First-principles data

compound, symmetry, case, theory, remark, surface energy γ [J m⁻²]
Pt3Au2Cu4, C2/m, "(100)-oriented surface, 16.0 Å thick", DFT-r2SCAN, -, 1.73
Bi2O2S, Pnnm, "(100)-oriented surface, 3.8 Å thick", DFT-r2SCAN, -, 0.39
HfSb2, I4/mcm, "(101)-oriented surface, 6.8 Å thick", optB88-vdW, doubtful: it includes the strain energy of another functional's geometry, 0.88
CaLa2Ru, C2/m, "(100)-oriented surface, 12.6 Å thick", DFT-PBEsol, -, 0.48